Calculated properties

Within r²SCAN, Zr2TiAgO in #123 is found to have a unscreened plasma energy of free electrons of 3.33 eV, a least unscreened plasma energy over polarisations of 2.54 eV, a lowest plasmon of 13.94 eV, a plasmonic quality −ε1/ε2 at 633 nm of 0.05, a sunlight absorbed by an opaque piece of 42 % and a daylight through a 10 nm film of 25 %.
Li3TlPa2Se6 in C2/m was studied in r2SCAN+rVV10, where its calculated least direct gap equals 0.65 eV and its calculated band gap with spin-orbit coupling equals 0.49 eV.
Within r²SCAN, LaAu3Al4 in #123 is found to have a nearest neighbours (Au–Al) of 2.59 Å and a nearest neighbours (La–Au) of 3.34 Å.
Ti2Ir2BiSb in #6 was studied in r2SCAN shifted to the HSE06 gap, where its refractive index at long wavelengths equals 3.93, its electronic permittivity equals 15.5, its refractive index at 589 nm equals 4.94, its birefringence at long wavelengths equals 0.005, its birefringence at 589 nm equals 0.021 and its onset of direct absorption at 1 per μm equals 2.16 eV.